{"formula": "dithallium oxide", "sg": "R-3m, no. 166", "case": "nanosheet, 1 layer", "xc": "r²SCAN+D4", "CBM depth below vacuum [eV]": 3.78}